Al₂CaTe₄ (space group No. 97) by DD-r²SCANH -> computed maximum gap around the Fermi energy 2.402 eV, computed energy gap between occupied and unoccupied states 2.402 eV
double perovskite CrNbO₆Sr₂ by PBEsol+DMFT (remark: not the ground state) -> largest persistent d-electron local moment in the paramagnet 2.873 μ_B, largest unscreened (instantaneous) d-shell local moment 3.034 μ_B